Simulation summary

HISS gives the Mn_Ga–S_N pair in gallium nitride (GaN) (M_tot = 3 μ_B at q = +2, M_tot = 4 μ_B at q = +1) (remark: the pair isn't bound at some charges; such values missed their lab check) a luminescence band width at 0 K for capture of an electron by the defect with charge +2 of 0.44 eV.

binary-encounter-Bethe (BEB) theory on G0W0 levels//ωB97X-D3(BJ) gives gaseous ScH(NHMe)2 (name: hydridobis(methylamido)scandium) (remark: not checked against measurements) an electron-impact ionisation rate coefficient for Maxwellian electrons at kT = 2 eV of 7.5e-16 m³/s, an electron-impact ionisation rate coefficient for Maxwellian electrons at kT = 3 eV of 5e-15 m³/s, an electron-impact ionisation rate coefficient for Maxwellian electrons at kT = 5 eV of 2.8e-14 m³/s and an electron-impact ionisation rate coefficient for Maxwellian electrons at kT = 10 eV of 1.3e-13 m³/s.

CCSD(T)//ωB97X-D3(BJ) gives the vapor-phase conversion of MoOF₄ and TiCl₄ into MoOClF₃ and TiCl₃F by exchange of ligands (remark: not checked against measurements) a Δ_rH(298 K) of -0.6 kJ/mol.

DD-RSH-CAM gives the point defect Au_Al in Al₈SbAs₇ (#216) (ordered alloy, 16e, local environment 3As+1Sb, average bond 2.49 Å) (remark: may be too deep) a ZPL energy for electron capture by the 0 charge state of 1.15 eV, a relaxation energy for electron capture in charge state 0 of 0.13 eV, a mean phonon energy E_ph for capture of an electron by the 0 charge state of 34 meV, a lower limit of the Huang-Rhys parameter for electron capture at q = 0 of 3.8, a classical NMP barrier (e⁻ capture, initial charge state 0) of 2.04 eV and a peak emission energy E_em for electron capture at charge 0 (if radiative) of 1.02 eV.

binary-encounter-Bethe (BEB) theory on G0W0 levels//ωB97X-D3(BJ) predicts that gaseous Sb(NMe2) (name: (dimethylamido)antimony) (remark: this method missed its lab check; a ground state's spin is unsure) has a maximum total electron-impact ionization cross section of 13.8 Å².

HISS predicts that the point defect Re_Mg in magnesium oxide (MgO) (M_tot = 2 μ_B at q = +3, M_tot = 3 μ_B at q = +2) (remark: such values missed their lab check) has a lattice relaxation energy in charge state +3, starting from the relaxed structure of charge state +2 of 1.27 eV, a Huang–Rhys factor S for relaxation in charge state +3 from the geometry of charge state +2 of 15, a ħΩ (charge +3, +3/+2 configuration coordinate) of 82 meV, a lattice relaxation energy in charge state +2, starting from the relaxed structure of charge state +3 of 1.30 eV, a Huang–Rhys factor S for relaxation in charge state +2 from the geometry of charge state +3 of 16 and a ħΩ (charge +2, +3/+2 configuration coordinate) of 79 meV.

r²SCAN gives the Ge_C–O_C pair in carbon (C) (#227) (charge -1, C1 symmetry, atom: the defect's O, with 1 C and 1 Ge as neighbours) a single-atom spring constant k_max along the stiffest direction with all other atoms clamped of 72.3 eV/Å², an intermediate principal value of the onsite force-constant tensor Φ_ii (all other atoms clamped) of 29.4 eV/Å² and an on-site force constant along the softest direction (all other atoms fixed) of 11.0 eV/Å².

DD-PBE0 on r2SCAN geometries gives an extra Y atom in fluorosilicate glass (SiOF) with 7% F (charge +1, Fermi level at mid-gap, mean over cells' lowest sites) (remark: not checked against measurements; the glass is a bond-switching model) a dissolution energy with respect to a free Y atom of -5.69 eV.

rev-vdW-DF2 predicts that the band of the wag of NH2 bonded to Hf and Si (one mode per cell) at the reacting site before the step N-Hf(NH2)(NMe2)2* + NH3 → N-Hf(NH2)2(NMe2)* + HNMe2 (earlier: Hf(NMe2)4 binds at N-H and loses NMe2 as HNMe2, then NH3 replaces the grafted group's NMe2 with NH2, releasing HNMe2) on (0001) face of beta-Si₃N₄ carrying 6.0 NH₂ sites and 6.0 NH sites per nm² (slab model with a cell area of 1.5 nm²) (remark: not checked against measurements) has an integrated IR absorption intensity per cell, polarised along the surface normal of 31 km/mol.

r2SCAN ΔSCF on r2SCAN+rVV10 geometries gives a surface Zn atom (bonded to 3 O, and to S of the adsorbate; 1.3 Å below the adsorbate-free surface's top heavy atom) beside intact adsorbed EtSH on (0001)-oriented wurtzite-phase ZnO, surface-hydroxylated to 5.6 bridging OH groups/nm² (0.92 nm⁻² coverage) (remark: its lab check passed, but had no case like this; the slab has an unscreened polarization field; the slab's own field lowers the top's lines by roughly 0.2 eV against the substrate's; at best metastable, as a reacted form is lower; a bond of the surface opens) a Zn 2p3/2 chemical shift referenced to the substrate's own Zn 2p3/2 line of 0.42 eV and an initial-state contribution to the Zn 2p3/2 core-level shift relative to the substrate peak of 0.49 eV.

rev-vdW-DF2 predicts that extra H atom on NiAl(110) (Al/Ni termination) at a pre-existing H coverage of 8.5 nm⁻² (periodic surface cell of 1.64 square nanometres) (remark: this method missed its lab check on clean surfaces) has an E_f [reference species: H₂(g)] of -0.01 eV.

LAK on r2SCAN geometries gives an O atom (bonded to 2 Ga and 2 Zn; to 1 Ga and 2 Zn without the defect; 3.23 Å from the defect) at an O vacancy (charge 0; the missing O was bonded to 1 Ga and 2 Zn; nearest metals Zn at 1.3 Å, Ga at 1.6 Å, Ga at 2.8 Å, Zn at 2.9 Å and Zn at 3.4 Å) in amorphous indium gallium zinc oxide with an atomic ratio of In:Ga:Zn = 1:3:6 (remark: such values missed their lab check; a learned potential made the glass) a C_Q (e²qQ/h) of ¹⁷O of 2.49 MHz.

G0W0@ωB97X-D3(BJ)//ωB97X-D3(BJ) predicts that gaseous Ta(NMe2)3 (name: tris(dimethylamido)tantalum) (remark: not checked against measurements) has an IE of occupied level 13, numbered from the top with degenerate levels merged of 16.3 eV, an IE of occupied level 14, numbered from the top with degenerate levels merged of 20.0 eV, an IE of occupied level 15, numbered from the top with degenerate levels merged of 22.9 eV and an IE of occupied level 16, numbered from the top with degenerate levels merged of 27.2 eV.

ωB97M-V/SMD//B3LYP-D4 gives the second transition state in the aqueous oxidation of the Ge-Ge bond of Ge(OH)2F-GeH3 (a cluster model of germanium) by HO2⁻ (3 further explicit waters, etchant at 1 mol/L, multistep oxidation; at this point: Ge-O forms, Ge-Ge breaks and O-O breaks) (remark: probably too high, as this functional overestimates saddles with a long O-O bond) a WBI of the Ge–Ge bond to the leaving group of 0.58, an IAO partial charge of the central Ge of 1.50 e and a charge of the departing Ge atom in the intrinsic atomic orbital basis of 0.29 e.

rev-vdW-DF2 gives CH3O adsorbed on Ru(10-15) precovered with 1.8 (EtCp) per nm² (1.69 nm² cell) (remark: this method missed its lab check on clean surfaces) a ΔE_f (vs. CH₄(g), H₂O(g), H₂(g)) of 0.06 eV.

DD-RSH-CAM gives Re on Y's site in YAl3N4 (Cm) (an ordered alloy) an E_ZPL (hole capture, initial charge +1) of 2.36 eV, a Franck-Condon shift d_FC for capture of a hole by a center of charge +1 of 0.78 eV, a mean phonon energy ħω for hole capture at q = +1 of 69 meV, a lower bound on the Huang–Rhys factor S for hole capture in charge state +1 of 11.3, a classical barrier for nonradiative hole capture in charge state +1 of 0.81 eV and an emission peak energy for radiative hole capture in charge state +1 of 1.59 eV.

HSE06 ΔSCF on r2SCAN geometries predicts that an O atom (neighbours Zn at 1.92 Å (which has 3 O), Zn at 1.92 Å (5 O), Zn at 1.95 Å (4 O), Zn at 1.96 Å (3 O); 2.53 Å from the defect) at an O vacancy holding one H (charge -1; as H on metal; the missing O was bonded to 4 Zn; nearest metals Zn at 1.6 Å, Zn at 1.7 Å, Zn at 1.7 Å, Zn at 2.2 Å and Zn at 3.5 Å) in gallium zinc oxide (amorphous, 1 Ga per 5 Zn) (remark: not checked against measurements; a learned potential made the glass; metals trap two of the electrons, and in HSE06 such forms are almost never as stable as charge +1; without the cell's charged background, about 0.2 eV higher per unit of positive charge) has an O 1s binding energy relative to the average for oxygen in the defect-free film of -0.44 eV.

r²SCAN predicts that an O atom (bonded to 3 Hf at 2.01 to 2.16 Å; 2.7 Å from the defect's centre; 4.1 Å into the monoclinic HfO2(010) from the electrode's outer plane) at H on O's site (2.0 Å into the monoclinic HfO2(010) from the electrode's outer plane) in a stack of m-phase HfO₂(010) film between TiN(001) contacts with 3.7 added oxygen atoms per square nanometer (remark: one small model of the interface) has a ground-state atoms-in-molecules (AIM) charge on O of -1.33 e and a screening charge (electrons gained) on the core-hole atom in bands within roughly 1 eV of E_F of 0.00.

r2SCAN+rVV10 gives a surface O atom (bonded to Ga, and to Mo of the adsorbate; 0.6 Å below the adsorbate-free surface's top heavy atom) beside the adsorbed product of the step O-MoF5* + H2O → O-MoF4(OH)* + HF (earlier: MoF6 binds at O-H and loses F as HF) on a-InGaZnO₄ with OH coverage of 6.9 nm⁻² (0.86 nm⁻² coverage) (remark: one small patch, and a learned potential made the glass; the surface is metastable, as it has a lower form; the product may have lower forms) an O–Ga bond length of 1.91 Å and a d(O–Mo_ads) of 1.78 Å.

HSE06 predicts that the point defect Na_Ga in gallium arsenide (GaAs) (ground-state configuration in each charge state) (remark: the spin is unsure) has a relaxation volume of the defect with charge 0 of 14.3 Å3, a (dE_f/dε_∥)_min over orientations, (001) biaxial strain, tension positive, q = 0 of -101 meV/%, an upper bound over defect orientations of the formation energy change per unit tensile biaxial strain in the (001) plane, defect charge 0 of -60 meV/%, a strain sensitivity of the defect formation energy under [110] uniaxial tensile stress, signed minimum over orientations (q = 0) of -59 meV/% and a strain sensitivity of the defect formation energy under [110] uniaxial tensile stress, signed maximum over orientations (q = 0) of -30 meV/%.

HSE06 ΔSCF on r2SCAN+rVV10 geometries predicts that a C atom (bonded to 2 C and N) of intact adsorbed aniline on clean (010) surface of β-Ga₂O₃ (0.73 nm⁻² coverage) (remark: not checked against measurements; the surface is metastable, as it has a lower form) has a C 1s core-level shift relative to C bonded to N and 2 C in gas-phase aniline of 0.85 eV.

RPBE at r2SCAN's lattice predicts that the Ge_Al–O_N pair in aluminum nitride (AlN) (charge state 0, Cs symmetry) has a ⟨d(O–Al)⟩ over 3 Al neighbors of the defect O of 1.811 Å.

LAK ΔSCF on r2SCAN geometries gives a Ga atom (neighbours O at 1.88, 1.91, 1.91 and 2.00 Å; H at 1.69 Å; nearest metal Zn at 2.91 Å; 1.69 Å from the defect) at interstitial H (charge -1; as H on metal; nearest metals Ga at 1.7 Å, In at 2.1 Å, In at 2.1 Å, In at 2.9 Å and Ga at 3.2 Å) in amorphous indium gallium zinc oxide with an atomic ratio of In:Ga:Zn = 3:2:1 (remark: not checked against measurements; a learned potential made the glass; usually not the lowest form at this charge; without the cell's charged background, about 0.2 eV higher per unit of positive charge) a Ga 2p binding energy relative to the average for gallium in the defect-free film of -0.13 eV.

harmonic transition-state theory on RPBE//rev-vdW-DF2 predicts that the reaction Ru(acac)3* → Ru(CH3C(O)CC(CH3)O)(acac)2* + H* on Al-terminated RuAl(100) precovered with 4.3 C2H5 per nm² (1.61 nm² cell, acac: acetylacetonate) (remark: may be too fast, as any rise to the separated fragments isn't counted; the reactant is unbound in this method, so this means little) has a log10 k_f(200 °C) in s⁻¹ of -5.9, a log10 k_f(300 °C) in s⁻¹ of -2.5 and a log10 k_f(400 °C) in s⁻¹ of -0.1.

r2SCAN+rVV10 predicts that initially bare NbN(100) in which 7.7 N per nm² have been substituted by O (in-plane supercell area: 0.78 nm2) (remark: a rebuilt layer, which a real surface needn't reach) has an average Bader charge on added O atoms coordinated to 2 Nb of -1.16 e and a d(O-Nb), mean for added O bonded to 2 Nb of 1.943 Å.

rev-vdW-DF2//r2SCAN+rVV10 gives the reaction Hf(SCH3)4* → Hf vacancy + Hf(SCH3)4(g) at a top Hf atom (originally bonded to 6 F) on (100) facet of HfF₄ (in-plane supercell area: 1.52 nm2) (remark: not checked against measurements; a state may be metastable) a desorption energy of the etching product of 2.96 eV.

B2GP-PLYP-D3(BJ)//ωB97X-D3(BJ) gives the gas-phase dissociative ionization e⁻ + SbH2(OtBu) → SbH2⁺ + OtBu + 2 e⁻ (remark: not checked against measurements) a thermodynamic threshold energy at 0 K of 11.40 eV.

rev-vdW-DF2 gives Mo(C₆H₆)₂(ads) on clean W(110) (molecularly adsorbed at 0.88 per nm²) (remark: the same calculation in r2SCAN+rVV10 missed its lab check; partly dissociated, with a bond stretched by over 18%) an E_ads (negative for stable adsorption) of -4.02 eV.

r2SCAN+rVV10 gives a CuInP₂S₆-type CuInP₂Se₆ monolayer (at -2% biaxial strain, uniform polarization reversal at fixed lattice, starting with the dipole pointing up, s is the path length over all atoms) (remark: not checked against measurements) an E − E_start at s = 0.36 Å of 20.8 meV per 10-atom cell, an E − E_start at s = 0.74 Å of 40.3 meV per 10-atom cell, an E − E_start at s = 1.05 Å of 45.0 meV per 10-atom cell, an E − E_start at s = 1.47 Å of 59.2 meV per 10-atom cell, an E − E_start at s = 1.69 Å of 56.0 meV per 10-atom cell and an E − E_start at s = 1.94 Å of 46.7 meV per 10-atom cell.

r2SCAN on r2SCAN+rVV10 geometries predicts that a freestanding rutile-type TiO₂ (P42/mnm) nanosheet with (101) faces and a thickness of 6 cation layers (1 O per face swapped for 2 Cl each, both faces, 2×1 cell of area 50 Å²) (remark: not checked against measurements) has a surface energy (mean of both faces, relative to the crystal and free HCl and H2O at 0 K) of 0.78 J m⁻², a formation energy of the Cl-substituted slab from the clean slab and HCl with loss of H₂O, per O replaced by 2 Cl (negative if favourable) of -1.440 eV and an absolute vacuum-level difference between the two surfaces of 0.01 eV.

r²SCAN gives the As_Ge–Ga_Ge pair in rutile germanium dioxide (ground-state configuration in each charge state) (remark: not checked against measurements) a lowest eigenvalue of the elastic dipole tensor in charge state 0 (positive for lattice expansion) of 2.1 eV, a median of the three elastic dipole tensor eigenvalues for the defect with charge 0 (positive when the crystal tends to expand) of 2.3 eV and a largest eigenvalue of the defect force-dipole tensor at charge 0 (positive when the defect expands the lattice) of 2.7 eV.

r²SCAN predicts that BP:O (F-43m, [O] = 1.3×10²¹ cm⁻³, 3.12% of the P sublattice) (ordered doping, neutral 3m-symmetry centers, lattice parameters constrained to undoped r2SCAN values, excluding spin-orbit coupling) (remark: not checked against measurements; other states lie between the host-like edges) has a calculated doping-induced band gap change between the host-like band edges of 0.189 eV.